First-principles data

Sb-on-Si defect in atomic layer 2 (site 1, next to 4 Si atoms) of the Si/amorphous Ni$_{0.50}$Si$_{0.50}$ junction, sample 3; r²SCAN; change in volume relative to the undoped structure: 7.97 Å3; residual ΔE after dopant removal: 0.0010 eV; size of the volume change retained after the dopant is taken out: 0.34 Å3
C_i in the a-Ti$_{0.50}$(Si,Ge)0.50 layer of a contact to Si$_{0.5}$Ge$_{0.5}$ (site 2, coordination 3 Ti + 1 Ge + 4 Si, sample 16); r²SCAN; change in volume relative to the undoped structure: 14.0 Å3; residual ΔE after dopant removal: 0.093 eV; size of the volume change retained after the dopant is taken out: 7.7 Å3
antimony impurity in a cavity of the amorphous Ti$_{0.50}$Si$_{0.50}$ overlayer at its contact with the silicon substrate (site 3, neighbouring 2 Ti and 8 Si, sample 6); r²SCAN; change in volume relative to the undoped structure: 32.9 Å3; residual ΔE after dopant removal: 0.00094 eV; size of the volume change retained after the dopant is taken out: 0.29 Å3
a-Ti$_{0.50}$(Si,Ge)0.50/Si$_{0.5}$Ge$_{0.5}$ junction with Si replaced by As at site 3 of the amorphous layer (neighbors: 7 Ti + 2 Si, sample 2); r²SCAN; change in volume relative to the undoped structure: 5.24 Å3; residual ΔE after dopant removal: 0.0051 eV; size of the volume change retained after the dopant is taken out: 1.2 Å3
P dopant occupying the Ge position surrounded by 6 Ti and 2 Si within amorphous Ti$_{0.50}$(Si,Ge)0.50 in contact with Si$_{0.5}$Ge$_{0.5}$ (site 11 of sample 10); r²SCAN; change in volume relative to the undoped structure: -3.52 Å3; residual ΔE after dopant removal: 0.00060 eV; size of the volume change retained after the dopant is taken out: 0.19 Å3
boron impurity in a cavity of the amorphous Ti$_{0.50}$Si$_{0.50}$ overlayer at its contact with the silicon substrate (site 3, neighbouring 1 Ti and 3 Si, sample 1); r²SCAN; change in volume relative to the undoped structure: 1.66 Å3; residual ΔE after dopant removal: 0.00045 eV; size of the volume change retained after the dopant is taken out: 0.035 Å3
B for Si in plane 1 (site 1, with 2 Ge and 2 Si as neighbours) at a contact of amorphous Ti0.50(Si,Ge)0.50 on Si0.5Ge0.5, sample 13; r²SCAN; change in volume relative to the undoped structure: -11.2 Å3; residual ΔE after dopant removal: 0.00011 eV; size of the volume change retained after the dopant is taken out: 0.26 Å3
In-on-Si defect in atomic layer 3 (site 1, next to 4 Si atoms) of the Si/amorphous Ti$_{0.33}$Si$_{0.67}$ junction, sample 2; r²SCAN; change in volume relative to the undoped structure: 2.10 Å3; residual ΔE after dopant removal: -1e-05 eV; size of the volume change retained after the dopant is taken out: 0.29 Å3
As-on-Si defect in atomic layer 5 (site 1, next to 4 Si atoms) of the Si/amorphous Ti$_{0.50}$Si$_{0.50}$ junction, sample 11; r²SCAN; change in volume relative to the undoped structure: 2.31 Å3; residual ΔE after dopant removal: 0.00067 eV; size of the volume change retained after the dopant is taken out: 0.079 Å3
Al for Si in the film (site 1, with 2 Ti and 2 Si as neighbours) at a contact of amorphous Ti0.50Si0.50 on Si, wide sample 9; r²SCAN; change in volume relative to the undoped structure: 2.66 Å3; residual ΔE after dopant removal: 0.00066 eV; size of the volume change retained after the dopant is taken out: 0.035 Å3
In for Si in plane 2 (site 1, with 1 Ge and 3 Si as neighbours) at a contact of amorphous Ti0.33(Si,Ge)0.67 on Si0.5Ge0.5, sample 4; r²SCAN; change in volume relative to the undoped structure: 8.11 Å3; residual ΔE after dopant removal: 0.00066 eV; size of the volume change retained after the dopant is taken out: 0.15 Å3
C in a void of the film (site 2, with 1 Ti as neighbours) at a contact of amorphous Ti0.50Si0.50 on Si, sample 4; r²SCAN; change in volume relative to the undoped structure: 11.9 Å3; residual ΔE after dopant removal: 0.00029 eV; size of the volume change retained after the dopant is taken out: 0.11 Å3
P for Si in plane 3 (site 4, with 4 Si as neighbours) at a contact of amorphous Ti0.50Si0.50 on Si, sample 26; r²SCAN; change in volume relative to the undoped structure: 1.22 Å3; residual ΔE after dopant removal: 0.0013 eV; size of the volume change retained after the dopant is taken out: 0.10 Å3
S for Ge in the film (site 11, with 6 Ti and 2 Si as neighbours) at a contact of amorphous Ti0.50(Si,Ge)0.50 on Si0.5Ge0.5, sample 10; r²SCAN; change in volume relative to the undoped structure: -4.75 Å3; residual ΔE after dopant removal: -0.0025 eV; size of the volume change retained after the dopant is taken out: 0.44 Å3
amorphous Ti$_{0.50}$Si$_{0.50}$ contact on Si (sample 6) with Ga in place of the Si atom at site 7 in the film (adjacent to 7 Ti and 3 Si); r²SCAN; change in volume relative to the undoped structure: 2.61 Å3; residual ΔE after dopant removal: 0.00024 eV; size of the volume change retained after the dopant is taken out: 0.23 Å3
Si-site As at the junction of amorphous Co$_{0.50}$Si$_{0.50}$ with Si (sample no. 1, layer 2, site no. 2, local environment: 1 Co, 4 Si); r²SCAN; change in volume relative to the undoped structure: 2.44 Å3; residual ΔE after dopant removal: 6e-05 eV; size of the volume change retained after the dopant is taken out: 0.027 Å3
Ga dopant occupying Si site 1 in layer 3 of an amorphous Ti$_{0.50}$(Si,Ge)0.50 contact to Si$_{0.5}$Ge$_{0.5}$ (2 Ge and 2 Si nearest neighbors, sample 2); r²SCAN; change in volume relative to the undoped structure: -3.61 Å3; residual ΔE after dopant removal: 0.0032 eV; size of the volume change retained after the dopant is taken out: 1.1 Å3